Simulation summary

PBE gives Ba2HgZnO4 [P2, monoclinic] ((100) plane strained biaxially by +3%) an average in-plane stress (tensile positive) of 2.825 GPa.
PBEsol gives La2PbHfO6 [R-3] (at 3 GPa) a directional harmonic mean hole mass ⟨1/m_h*⟩⁻¹ of 0.866 m_e.
PBE predicts that Sn3C5 [P-43m] has a mean atomic volume of 13 A^3/atom.
PBEsol gives PbGe [F-43m, cubic] (uniaxial strain ε = +1.6% along [111]) a near-Fermi-level density of states (DOS, window half-width ≈ 0.2 eV) of 0.167 states/eV per atom, an average Fermi velocity of 8.093 10⁵ m/s, a strain energy of 1.742 meV/atom and a uniaxial stress (+ tensile, − compressive) of 1.162 GPa.
r²SCAN gives NaLaSn2O6 [P4/mmm, tetragonal] a calculated E_g^dir of 3.076 eV.
PET-OMat-S (machine-learned potential) predicts that cristobalite-type BPO4 (at the lattice parameters of BAsO4) has a C44 of 68.79 GPa, a Poisson's ratio (Hill) of 0.013, a longitudinal sound velocity v_l (polycrystalline) of 7.256 km s⁻¹, a transverse elastic wave velocity in the polycrystal of 5.095 km s⁻¹ and an elastic Debye temperature θ_D of 718.7 K.
LDA predicts that D022 TaAl3 [I4/mmm, tetragonal] has a near-Fermi-level density of states (DOS, window half-width ≈ 0.2 eV) of 0.147 states/eV per atom and an average Fermi velocity of 3.513 10⁵ m/s.
PBEsol gives InGaAl2O6 [Cm, monoclinic] (-3% biaxial strain in (010), no Poisson relaxation) an average nearest-neighbor distance ⟨d_NN⟩ of 1.800 Å, a shortest Ga nearest-neighbour distance of 1.926 Å and a first-shell Ga bond distance (max.) of 2.067 Å.